Simulation summary

Compound  Space group  Case  Theory  Result  lab value
SiO2  P-3m1, No. 164  -  r2SCAN+D3(BJ)  density 3.560 g/cm³; mean distance to the nearest neighbour 1.785 Å; lattice constant a 2.668 Å; mean distance from the O site to its 3 nearest neighbours 1.785 Å  SiO2 (hexagonal): density = 2650 kg/m³ (298 K)
KGaTe2  Cccm  -  HSE  density 4.061 g/cm³; mean distance to the nearest neighbour 2.873 Å; lattice constant a 6.017 Å; lattice constant b 14.54 Å; lattice constant c 6.804 Å; mean distance from the K site to its 12 nearest neighbours 4.007 Å  -
SO2  Fdd2, No. 43  -  GGA-PBEsol  density 1.724 g/cm³; mean distance to the nearest neighbour 1.449 Å; lattice constant a 10.01 Å; lattice constant b 11.93 Å; lattice constant c 4.134 Å; mean distance from the S site to its 4 nearest neighbours 2.098 Å  SO2 (phase not stated): density = 1.928 g/cm³ (82 K)
Zr4RhCo3  P4/mmm, No. 123  -  r²SCAN  density 8.230 g/cm³; mean distance to the nearest neighbour 2.752 Å; lattice constant a 3.161 Å; lattice constant c 13.01 Å; mean distance from the Zr site to its first shell of neighbours 2.889 Å  -
TiV2Cu  P4mm, No. 99  -  r²SCAN  density 6.427 g/cm³; mean distance to the nearest neighbour 2.581 Å; lattice constant a 3.063 Å; lattice constant c 5.874 Å; mean distance from the V site to its 14 nearest neighbours 2.772 Å  -
Mg4AlSe5  I4/mmm, No. 139  -  r²SCAN  density 4.230 g/cm³; mean distance to the nearest neighbour 2.722 Å; lattice constant a 3.850 Å; lattice constant c 27.49 Å; mean distance from the Al site to its 6 nearest neighbours 2.733 Å  -
HfZr2S5Te  P1, No. 1  44% unlike-species pairs, P1 ordering  HSE06+D3  density 4.801 g/cm³; mean distance to the nearest neighbour 2.578 Å; lattice constant a 6.401 Å; lattice constant b 7.324 Å; lattice constant c 9.728 Å  -
SrZnF4  Cmcm, No. 63  -  HSE  density 4.331 g/cm³; mean distance to the nearest neighbour 2.100 Å; lattice constant a 4.114 Å; lattice constant b 15.30 Å; lattice constant c 5.580 Å; mean distance from the Zn site to its 6 nearest neighbours 2.032 Å  -
MgCd2Zn2O5  P1, No. 1  P1 ordering  HSE  density 5.625 g/cm³; mean distance to the nearest neighbour 2.019 Å; lattice constant a 5.796 Å; lattice constant b 5.822 Å; lattice constant c 8.998 Å  -
AuAlTe2  I-42d  -  GGA-PBEsol  density 6.745 g/cm³; mean distance to the nearest neighbour 2.660 Å; lattice constant a 6.210 Å; lattice constant c 12.24 Å; mean distance from the Au site to its 4 nearest neighbours 2.708 Å  -
Pt5FeZn4  P4/mmm, No. 123  -  r²SCAN  density 15.15 g/cm³; mean distance to the nearest neighbour 2.666 Å; lattice constant a 2.834 Å; lattice constant c 17.64 Å; mean distance from the Fe site to its 12 nearest neighbours 2.723 Å  -
YGe  P6_3/mmc, No. 194  initialized in the wurtzite phase  r²SCAN  density 4.237 g/cm³; mean distance to the nearest neighbour 2.875 Å; lattice constant a 5.043 Å; lattice constant c 5.749 Å; shortest distance from Y to another atom 2.875 Å  -
SrHF  P4/nmm, No. 129  -  r²SCAN  density 3.615 g/cm³; mean distance to the nearest neighbour 2.518 Å; lattice constant a 4.120 Å; lattice constant c 5.824 Å; mean distance from the Sr site to its 8 nearest neighbours 2.523 Å  -
MgCN2  C2/m, No. 12  -  rev-vdW-DF2  density 2.435 g/cm³; mean distance to the nearest neighbour 1.475 Å; lattice constant a 5.665 Å; lattice constant b 3.270 Å; lattice constant c 5.101 Å; β of the conventional cell 111.8 °  -
FeNi9Zn2  P4/mmm, No. 123  -  r²SCAN  density 9.009 g/cm³; mean distance to the nearest neighbour 2.481 Å; lattice constant a 3.534 Å; lattice constant c 10.55 Å; mean distance from the Zn site to its 12 nearest neighbours 2.504 Å  -
ZrVNbSb  I4/mmm, No. 139  -  r²SCAN  density 7.880 g/cm³; mean distance to the nearest neighbour 2.895 Å; lattice constant a 4.998 Å; lattice constant c 12.04 Å; mean distance from the V site to its 10 nearest neighbours 2.938 Å  -
Nb2Se5  Pmma, No. 51  -  r²SCAN  density 5.247 g/cm³; mean distance to the nearest neighbour 2.520 Å; lattice constant a 9.188 Å; lattice constant b 4.974 Å; lattice constant c 8.042 Å; mean distance from the Se site to its first shell of neighbours 2.552 Å  -
Co2FeNi6  C2/m  -  r²SCAN  density 9.058 g/cm³; mean distance to the nearest neighbour 2.448 Å; lattice constant a 7.902 Å; lattice constant b 3.488 Å; lattice constant c 7.436 Å; β of the conventional cell 109.8 °  -
Ba2IrCoCd4  Amm2, No. 38  -  GGA-PBEsol  density 8.296 g/cm³; mean distance to the nearest neighbour 2.799 Å; lattice constant a 8.037 Å; lattice constant b 4.407 Å; lattice constant c 11.03 Å; mean distance from the Co site to its 6 nearest neighbours 2.720 Å  -
TiNbPd8  P4/m, No. 83  -  GGA-PBEsol  density 11.17 g/cm³; mean distance to the nearest neighbour 2.732 Å; lattice constant a 6.201 Å; lattice constant c 3.837 Å; mean distance from the Pd site to its 12 nearest neighbours 2.755 Å  -
Ni3AgCuIn3  Pmm2  -  r²SCAN  density 9.116 g/cm³; mean distance to the nearest neighbour 2.560 Å; lattice constant a 3.257 Å; lattice constant b 5.890 Å; lattice constant c 6.571 Å; mean distance from the In site to its 12 nearest neighbours 2.945 Å  -
SnSi7  P-4m2  -  r²SCAN  density 3.016 g/cm³; mean distance to the nearest neighbour 2.394 Å; lattice constant a 3.936 Å; lattice constant c 11.20 Å; mean distance from the Sn site to its 4 nearest neighbours 2.543 Å  -
C5F3BrOS  P2_1/c, No. 14  -  HSE06+D3  density 2.188 g/cm³; mean distance to the nearest neighbour 1.391 Å; lattice constant a 4.385 Å; lattice constant b 8.379 Å; lattice constant c 20.29 Å; β of the conventional cell 93.89 °  -
Be2Zn2STe3  R3m, No. 160  -  HSE  density 5.019 g/cm³; mean distance to the nearest neighbour 2.370 Å; lattice constant a 4.042 Å; lattice constant c 39.55 Å; mean distance from the Be site to its 4 nearest neighbours 2.415 Å  -